DFT results

We ran DFT-PBEsol on the EuGa2Al2(100) surface (I4/mmm, tetragonal) (t_film = 4.2 Å) and found that its surface energy is 1.11 J/m2.

We ran DFT-PBEsol on the (100) surface of Ba2ScO4 (I4/mmm) (10.3 Å film) and found that its surface energy is 0.79 J/m2.

We ran DFT-r2SCAN on the Ti2TaMn3(110) surface (P4/mmm, tetragonal) (t_film = 8.4 Å) (remark: doubtful) and found that its surface energy is 2.97 J/m2.

We ran BLYP on the (110) surface of Ir5Rh (Amm2) (3.5 Å film) (remark: doubtful: it includes the strain energy of another functional's geometry) and found that its surface energy is 2.11 J/m2.

We ran r2SCAN+rVV10 on the PtNi2Cu3(0001) surface (R-3m, rhombohedral) (t_film = 18.8 Å) and found that its surface energy is 1.85 J/m2.

We ran DFT-HSE06 on the (110) surface of SrY4Rh5 (P4/mmm) (7.2 Å film) (remark: doubtful: it includes the strain energy of another functional's geometry) and found that its surface energy is 1.27 J/m2.

We ran PET-OMat-S (machine-learned potential) on the Ni3Cu(100) surface (Imm2, orthorhombic) (t_film = 4.9 Å) and found that its surface energy is 2.27 J/m2.

We ran DFT-r2SCAN on the ZrAu2(110) surface (I4/mmm, tetragonal) (t_film = 7.5 Å) and found that its surface energy is 1.20 J/m2.

When the SrZnOTe(100) surface (Cmc2_1, orthorhombic) (t_film = 8.5 Å) is calculated with DFT-PBEsol, the surface energy is 0.45 J/m2.

When the W2Al5(100) surface (P4/mbm, tetragonal) (t_film = 4.6 Å) is calculated with vdW-DF-cx (remark: doubtful: it includes the strain energy of another functional's geometry), the surface energy is 2.37 J/m2.

We ran r2SCAN+SOC on the Zr4PtCu(110) surface (P4/mmm, tetragonal) (t_film = 7.0 Å) (remark: doubtful: it includes the strain energy of another functional's geometry) and found that its surface energy is 1.81 J/m2.

We ran MACE-MPA-0 (machine-learned potential) on the BaPt2As2(100) surface (I4/mmm, tetragonal) (t_film = 8.9 Å) and found that its surface energy is 0.64 J/m2.